Simulation summary

Calculations on Zr2Ga3Al3 in Pmmm with r²SCAN yield a Zr 4d partial density of states at the Fermi level per eV per Zr atom of 0.76, a Ga 4s partial density of states at the Fermi level per eV per Ga atom of 0.10, a Ga 4p partial density of states at the Fermi level per eV per Ga atom of 0.24 and an Al 3p partial density of states at the Fermi level per eV per Al atom of 0.20.
Calculations on BaAuSn₃ in No. 107 with r²SCAN yield a Ba 5d partial density of states at the Fermi level per eV per Ba atom of 0.15, an Au 5d partial density of states at the Fermi level per eV per Au atom of 0.047, a Sn 5s partial density of states at the Fermi level per eV per Sn atom of 0.040 and a Sn 5p partial density of states at the Fermi level per eV per Sn atom of 0.25.
With r2SCAN+rVV10, we obtain for SbSe in No. 164 a Sb 5s partial density of states at the Fermi level per eV per Sb atom of 0.004, a Sb 5p partial density of states at the Fermi level per eV per Sb atom of 0.040 and a Se 4p partial density of states at the Fermi level per eV per Se atom of 0.012.
Calculations on CaYMg2 in P4/mmm with r²SCAN yield a Ca 3d partial density of states at the Fermi level per eV per Ca atom of 0.42 and an Y 4d partial density of states at the Fermi level per eV per Y atom of 1.13.
Calculations on BaSr₇Cu₂Co₆O₂₄ in No. 38 with r2SCAN+U yield a Ba 5d partial density of states at the Fermi level per eV per Ba atom of 0.018, a Sr 4d partial density of states at the Fermi level per eV per Sr atom of 0.019, a Cu 3d partial density of states at the Fermi level per eV per Cu atom of 0.47, a Co 3d partial density of states at the Fermi level per eV per Co atom of 0.15 and an O 2p partial density of states at the Fermi level per eV per O atom of 0.49.
With r²SCAN, we obtain for TaNi₉Sb₂ in No. 123 a Ta 5d partial density of states at the Fermi level per eV per Ta atom of 0.26, a Ni 3d partial density of states at the Fermi level per eV per Ni atom of 0.45, a Sb 5s partial density of states at the Fermi level per eV per Sb atom of 0.012 and a Sb 5p partial density of states at the Fermi level per eV per Sb atom of 0.39.
Calculations on NiRh₂Pt in No. 119 with r²SCAN yield a Ni 3d partial density of states at the Fermi level per eV per Ni atom of 1.32, a Rh 4d partial density of states at the Fermi level per eV per Rh atom of 1.26 and a Pt 5d partial density of states at the Fermi level per eV per Pt atom of 0.87.
Calculations on CaIrZn₃ in No. 63 with r²SCAN yield a Ca 3d partial density of states at the Fermi level per eV per Ca atom of 0.43, an Ir 5d partial density of states at the Fermi level per eV per Ir atom of 0.90 and a Zn 3d partial density of states at the Fermi level per eV per Zn atom of 0.013.
Calculations on five-layered modulated Ni₂MnGa martensite in No. 12 with r²SCAN yield a Ni 3d partial density of states at the Fermi level per eV per Ni atom of 0.30, a Mn 3d partial density of states at the Fermi level per eV per Mn atom of 0.26, a Ga 4s partial density of states at the Fermi level per eV per Ga atom of 0.040 and a Ga 4p partial density of states at the Fermi level per eV per Ga atom of 0.26.
With r²SCAN, we obtain for TiPt₂Au in No. 59 a Ti 3d partial density of states at the Fermi level per eV per Ti atom of 0.68, a Pt 5d partial density of states at the Fermi level per eV per Pt atom of 0.20 and an Au 5d partial density of states at the Fermi level per eV per Au atom of 0.10.
Calculations on Ba₅Ga₂Ge in No. 140 with r²SCAN yield a Ba 5d partial density of states at the Fermi level per eV per Ba atom of 0.42, a Ga 4s partial density of states at the Fermi level per eV per Ga atom of 0.018, a Ga 4p partial density of states at the Fermi level per eV per Ga atom of 0.50, a Ge 4s partial density of states at the Fermi level per eV per Ge atom of 0.008 and a Ge 4p partial density of states at the Fermi level per eV per Ge atom of 0.16.
Calculations on La₂Rh₂AsPO₂ in No. 99 with r²SCAN yield a La 5d partial density of states at the Fermi level per eV per La atom of 0.14, a La 4f partial density of states at the Fermi level per eV per La atom of 0.046, a Rh 4d partial density of states at the Fermi level per eV per Rh atom of 0.71, an As 4s partial density of states at the Fermi level per eV per As atom of 0.005, an As 4p partial density of states at the Fermi level per eV per As atom of 0.42 and a P 3p partial density of states at the Fermi level per eV per P atom of 0.38.
With r²SCAN, we obtain for Zr6Ge2B in P-62m a Zr 4d partial density of states at the Fermi level per eV per Zr atom of 0.86, a Ge 4s partial density of states at the Fermi level per eV per Ge atom of 0.009, a Ge 4p partial density of states at the Fermi level per eV per Ge atom of 0.14 and a B 2p partial density of states at the Fermi level per eV per B atom of 0.21.
Calculations on FeIr₂Al₈ in No. 71 with r²SCAN yield a Fe 3d partial density of states at the Fermi level per eV per Fe atom of 0.39, an Ir 5d partial density of states at the Fermi level per eV per Ir atom of 0.14 and an Al 3p partial density of states at the Fermi level per eV per Al atom of 0.11.
With r2SCAN+U, we obtain for Ba₂NiRuO₆ in No. 166 a Ba 5d partial density of states at the Fermi level per eV per Ba atom of 0.091, a Ni 3d partial density of states at the Fermi level per eV per Ni atom of 0.21, a Ru 4d partial density of states at the Fermi level per eV per Ru atom of 2.19 and an O 2p partial density of states at the Fermi level per eV per O atom of 0.60.
With r²SCAN, we obtain for Fe4Ni15Sb in P4/mmm a Fe 3d partial density of states at the Fermi level per eV per Fe atom of 0.26, a Ni 3d partial density of states at the Fermi level per eV per Ni atom of 0.60, a Sb 5s partial density of states at the Fermi level per eV per Sb atom of 0.018 and a Sb 5p partial density of states at the Fermi level per eV per Sb atom of 0.25.
With r²SCAN, we obtain for VFeCo₄Ga₂ in No. 166 a V 3d partial density of states at the Fermi level per eV per V atom of 0.55, a Fe 3d partial density of states at the Fermi level per eV per Fe atom of 0.085, a Co 3d partial density of states at the Fermi level per eV per Co atom of 0.20, a Ga 4s partial density of states at the Fermi level per eV per Ga atom of 0.036 and a Ga 4p partial density of states at the Fermi level per eV per Ga atom of 0.15.
With r²SCAN, we obtain for Mg₂Ni₃Cu in No. 166 a Ni 3d partial density of states at the Fermi level per eV per Ni atom of 0.97 and a Cu 3d partial density of states at the Fermi level per eV per Cu atom of 0.18.
With r²SCAN, we obtain for Au₃Bi in No. 59 an Au 5d partial density of states at the Fermi level per eV per Au atom of 0.10, a Bi 6s partial density of states at the Fermi level per eV per Bi atom of 0.016 and a Bi 6p partial density of states at the Fermi level per eV per Bi atom of 0.66.
Calculations on Sc₄InGaO in No. 63 with r²SCAN yield a Sc 3d partial density of states at the Fermi level per eV per Sc atom of 0.28, an In 5s partial density of states at the Fermi level per eV per In atom of 0.007, an In 5p partial density of states at the Fermi level per eV per In atom of 0.068, a Ga 4s partial density of states at the Fermi level per eV per Ga atom of 0.006, a Ga 4p partial density of states at the Fermi level per eV per Ga atom of 0.068 and an O 2p partial density of states at the Fermi level per eV per O atom of 0.008.
Calculations on BaMgZnSi₂ in No. 119 with r²SCAN yield a Ba 5d partial density of states at the Fermi level per eV per Ba atom of 0.19, a Zn 3d partial density of states at the Fermi level per eV per Zn atom of 0.005 and a Si 3p partial density of states at the Fermi level per eV per Si atom of 0.17.
With r²SCAN, we obtain for ScTiNi2H6 in Amm2 a Sc 3d partial density of states at the Fermi level per eV per Sc atom of 0.45, a Ti 3d partial density of states at the Fermi level per eV per Ti atom of 1.03, a Ni 3d partial density of states at the Fermi level per eV per Ni atom of 0.64 and a H 1s partial density of states at the Fermi level per eV per H atom of 0.029.
Calculations on Co2PdPt in Cmmm with r²SCAN yield a Co 3d partial density of states at the Fermi level per eV per Co atom of 0.96, a Pd 4d partial density of states at the Fermi level per eV per Pd atom of 0.27 and a Pt 5d partial density of states at the Fermi level per eV per Pt atom of 0.32.
Calculations on CePdGa6 in P4/mmm with r²SCAN yield a Ce 5d partial density of states at the Fermi level per eV per Ce atom of 0.37, a Ce 4f partial density of states at the Fermi level per eV per Ce atom of 0.56, a Pd 4d partial density of states at the Fermi level per eV per Pd atom of 0.095, a Ga 4s partial density of states at the Fermi level per eV per Ga atom of 0.054 and a Ga 4p partial density of states at the Fermi level per eV per Ga atom of 0.20.
Calculations on HfZrAuN in Cmcm with r²SCAN yield a Hf 5d partial density of states at the Fermi level per eV per Hf atom of 0.40, a Zr 4d partial density of states at the Fermi level per eV per Zr atom of 0.30, an Au 5d partial density of states at the Fermi level per eV per Au atom of 0.047 and a N 2p partial density of states at the Fermi level per eV per N atom of 0.044.
Calculations on Au₆Ge₂Sb in No. 12 with r²SCAN yield an Au 5d partial density of states at the Fermi level per eV per Au atom of 0.098, a Ge 4s partial density of states at the Fermi level per eV per Ge atom of 0.079, a Ge 4p partial density of states at the Fermi level per eV per Ge atom of 0.47, a Sb 5s partial density of states at the Fermi level per eV per Sb atom of 0.044 and a Sb 5p partial density of states at the Fermi level per eV per Sb atom of 0.56.
Calculations on Sr₂YScS₄ in No. 10 with r²SCAN yield a Sr 4d partial density of states at the Fermi level per eV per Sr atom of 0.34, an Y 4d partial density of states at the Fermi level per eV per Y atom of 0.76, a Sc 3d partial density of states at the Fermi level per eV per Sc atom of 1.35 and a S 3p partial density of states at the Fermi level per eV per S atom of 0.055.
Calculations on Ag₆Zn₂In in No. 15 with r²SCAN yield an Ag 4d partial density of states at the Fermi level per eV per Ag atom of 0.039, a Zn 3d partial density of states at the Fermi level per eV per Zn atom of 0.004, an In 5s partial density of states at the Fermi level per eV per In atom of 0.12 and an In 5p partial density of states at the Fermi level per eV per In atom of 0.42.
Calculations on CaNi₃ZnC in No. 191 with r²SCAN yield a Ca 3d partial density of states at the Fermi level per eV per Ca atom of 0.12, a Ni 3d partial density of states at the Fermi level per eV per Ni atom of 0.29, a Zn 3d partial density of states at the Fermi level per eV per Zn atom of 0.004 and a C 2p partial density of states at the Fermi level per eV per C atom of 0.21.
With r²SCAN, we obtain for WNi₅Ir₄ in No. 2 a W 5d partial density of states at the Fermi level per eV per W atom of 0.47, a Ni 3d partial density of states at the Fermi level per eV per Ni atom of 0.94 and an Ir 5d partial density of states at the Fermi level per eV per Ir atom of 0.95.
With r²SCAN, we obtain for MgRu₂Al₃ in No. 123 a Ru 4d partial density of states at the Fermi level per eV per Ru atom of 0.30 and an Al 3p partial density of states at the Fermi level per eV per Al atom of 0.15.
Calculations on LaAg5Se4 in Immm with r²SCAN yield an Ag 4d partial density of states at the Fermi level per eV per Ag atom of 0.002, a La 5d partial density of states at the Fermi level per eV per La atom of 0.00, a La 4f partial density of states at the Fermi level per eV per La atom of 0.00 and a Se 4p partial density of states at the Fermi level per eV per Se atom of 0.005.